Simulation summary

Crystal	Space group	Method	Result
N2SeS2Cl	Pbca	HSE06+D3	calculated electronic band gap 2.03 eV
AlB8	P-1	r2SCAN	ρ_calc 2.63 g/cm3; energy relative to competing phases 16 meV per atom; cohesive energy of the solid 5.93 eV/atom; Fermi-level density of states 0.04 per eV per atom
orthorhombic V2MgO5 (110) surface	Cmcm, #63	r2SCAN	specific surface energy 0.97 J/m2
brookite TiO2	Pbca, #61	r2SCAN+rVV10	magnetic moment per atom 0.00 μ_B/atom